Calculated properties

DFT-r2SCAN predicts that MgRh2Ge2 in P21/m, #11 has a formation energy of -0.51 eV/atom.

r2SCAN+rVV10 gives CaLa3Se4 in Pm-3m, #221 a formation energy of -2.26 eV/atom.

r2SCAN+rVV10 predicts that Ba2ScZrSe6 in Fm-3m has a formation energy of -1.87 eV/atom.

r2SCAN+U gives Ta3Mo(PO4)6 in R3, #146 a formation energy of -2.73 eV/atom.